Simulation summary

Within r2SCAN meta-GGA, Ni at the Σ9 (221)[1-10] symmetric tilt grain boundary in fcc Rh (substituting on the most open Rh site, one solute atom per 0.87 nm²) (remark: this method missed its lab check) is found to have a segregation energy from a substitutional site in bulk Rh (negative if bound) of -0.06 eV.